V2Pt3Pd (Cmmm), (010) surface, 11.4 Å film by DFT (PBEsol) → mean distance to the nearest neighbour 2.669 Å, distance between the film's outermost nuclei 9.554 Å, shortest distance between two atoms 2.596 Å
(110) Na2KSb surface (Fm-3m), 13.6 Å film by DFT (PBEsol) → mean distance to the nearest neighbour 3.229 Å, distance between the film's outermost nuclei 11.12 Å, shortest distance between two atoms 3.133 Å
Ga4In2Te3S3 (Cm), 2D form, 2 layers by r2SCAN+D3(BJ) → mean distance to the nearest neighbour 2.482 Å, height between the outermost atoms 12.89 Å, mean spacing of the layers 7.313 Å
(110) SnBeSb2 surface (I-42d), 6.4 Å film by DFT (r2SCAN) → mean distance to the nearest neighbour 2.506 Å, distance between the film's outermost nuclei 5.006 Å, shortest distance between two atoms 2.393 Å
(10-11) Sn4AgAu2 surface (R-3m), 7.8 Å film by DFT (r2SCAN) → mean distance to the nearest neighbour 2.793 Å, distance between the film's outermost nuclei 6.445 Å, shortest distance between two atoms 2.702 Å
(100) Ga5N2P3 surface (Imm2), 7.1 Å film by hybrid DFT (HSE06) → mean distance to the nearest neighbour 2.071 Å, distance between the film's outermost nuclei 6.345 Å, shortest distance between two atoms 1.868 Å
BiInO2, film, in (10-10) orientation,, about 9 Å thick (on the ordered crystal's own axes), with Sb for the outermost Bi by DFT (PBEsol) → mean distance to the nearest neighbour 2.205 Å, height between the outermost atoms 7.565 Å, distance from a replaced site to the nearest atom of the rest of the film 2.237 Å
(110) BiTeS surface (C2/m), 4.1 Å film by DFT (PBEsol) → mean distance to the nearest neighbour 2.661 Å, distance between the film's outermost nuclei 2.203 Å, shortest distance between two atoms 2.537 Å
CoNi (C2/m), (001) surface, 15.1 Å film by DFT (PBEsol) → mean distance to the nearest neighbour 2.416 Å, distance between the film's outermost nuclei 13.40 Å, shortest distance between two atoms 2.387 Å
(110) Cr2WTa surface (Fm-3m), 4.3 Å film by DFT (r2SCAN) → mean distance to the nearest neighbour 2.468 Å, distance between the film's outermost nuclei 2.318 Å, shortest distance between two atoms 2.443 Å
(11-20) Sn2AuSb surface (R-3m), 6.3 Å film by DFT (r2SCAN) → mean distance to the nearest neighbour 2.807 Å, distance between the film's outermost nuclei 4.414 Å, shortest distance between two atoms 2.714 Å
(100) Al2CaTe4 surface (I422), 12.0 Å film by hybrid DFT (HSE06) → mean distance to the nearest neighbour 2.725 Å, distance between the film's outermost nuclei 11.19 Å, shortest distance between two atoms 2.612 Å
HgZnSSe (P2221), (110) surface, 16.3 Å film by hybrid DFT (HSE06) → mean distance to the nearest neighbour 2.415 Å, distance between the film's outermost nuclei 15.04 Å, shortest distance between two atoms 2.275 Å
(001) CrSr2N3 surface (P-1), 6.0 Å film by hybrid DFT (HSE06) → mean distance to the nearest neighbour 1.987 Å, distance between the film's outermost nuclei 4.791 Å, shortest distance between two atoms 1.643 Å
(001) HfBaS3 surface (Pnma), 13.8 Å film by DFT (PBEsol) → mean distance to the nearest neighbour 2.566 Å, distance between the film's outermost nuclei 13.11 Å, shortest distance between two atoms 2.341 Å
(100) EuC2 surface (I4/mmm), 9.5 Å film by DFT (PBEsol) → mean distance to the nearest neighbour 1.709 Å, distance between the film's outermost nuclei 7.668 Å, shortest distance between two atoms 1.267 Å
Ru3RhAl4 (P4/mmm), (110) surface, 8.4 Å film by DFT (r2SCAN) → mean distance to the nearest neighbour 2.556 Å, distance between the film's outermost nuclei 6.322 Å, shortest distance between two atoms 2.525 Å
(110) AlIrMn2 surface (F-43m), 8.3 Å film by DFT (r2SCAN) → mean distance to the nearest neighbour 2.589 Å, distance between the film's outermost nuclei 6.943 Å, shortest distance between two atoms 2.515 Å
(111) Ga2Ti6C surface (Fm-3m), 18.7 Å film by DFT (PBEsol) → mean distance to the nearest neighbour 2.237 Å, distance between the film's outermost nuclei 16.49 Å, shortest distance between two atoms 2.034 Å
(001) ZnNiAs surface (P4/nmm), 16.6 Å film by DFT (r2SCAN) → mean distance to the nearest neighbour 2.465 Å, distance between the film's outermost nuclei 14.25 Å, shortest distance between two atoms 2.440 Å
(100) In3YMg2 surface (Cmmm), 9.0 Å film by DFT (r2SCAN) → mean distance to the nearest neighbour 3.143 Å, distance between the film's outermost nuclei 7.144 Å, shortest distance between two atoms 3.083 Å
(11-20) InTeS2 surface (R-3m), 7.5 Å film by DFT (r2SCAN) → mean distance to the nearest neighbour 2.563 Å, distance between the film's outermost nuclei 6.074 Å, shortest distance between two atoms 2.477 Å
SrGe, film, in (001) orientation,, about 10 Å thick, with Ba for the outermost Sr by DFT (PBEsol) → mean distance to the nearest neighbour 2.896 Å, height between the outermost atoms 9.096 Å, distance from a replaced site to the nearest atom of the rest of the film 3.333 Å
Ag2CdI4 (I-42m), (101) surface, 11.3 Å film by hybrid DFT (HSE06) → mean distance to the nearest neighbour 2.785 Å, distance between the film's outermost nuclei 10.43 Å, shortest distance between two atoms 2.745 Å
(11-20) Ga2InRhSc4 surface (R-3m), 11.8 Å film by DFT (r2SCAN) → mean distance to the nearest neighbour 2.765 Å, distance between the film's outermost nuclei 10.52 Å, shortest distance between two atoms 2.578 Å
CoPt8 (I4/mmm), (100) surface, 8.2 Å film by DFT (PBEsol) → mean distance to the nearest neighbour 2.650 Å, distance between the film's outermost nuclei 6.669 Å, shortest distance between two atoms 2.608 Å
(100) Cu2BSe3 surface (Cmc21), 16.4 Å film by DFT (r2SCAN) → mean distance to the nearest neighbour 2.148 Å, distance between the film's outermost nuclei 14.70 Å, shortest distance between two atoms 2.021 Å
(100) Al2Ni2Sc surface (P4/nmm), 3.8 Å film by DFT (r2SCAN) → mean distance to the nearest neighbour 2.423 Å, distance between the film's outermost nuclei 2.781 Å, shortest distance between two atoms 2.365 Å
CaRu2Ga3 (Cmcm), (110) surface, 18.1 Å film by DFT (r2SCAN) → mean distance to the nearest neighbour 2.552 Å, distance between the film's outermost nuclei 17.90 Å, shortest distance between two atoms 2.443 Å
Mo2NbTa2S10 (Cm), 2D form, 2 layers by r2SCAN+D3(BJ) → mean distance to the nearest neighbour 2.428 Å, height between the outermost atoms 9.223 Å, mean spacing of the layers 6.069 Å
(110) AlNbC surface (P4/nmm), 4.4 Å film by DFT (r2SCAN) → mean distance to the nearest neighbour 2.056 Å, distance between the film's outermost nuclei 2.431 Å, shortest distance between two atoms 2.015 Å
(100) TiZrGe2O8 surface (Cmm2), 9.6 Å film by hybrid DFT (HSE06) → mean distance to the nearest neighbour 1.856 Å, distance between the film's outermost nuclei 8.861 Å, shortest distance between two atoms 1.780 Å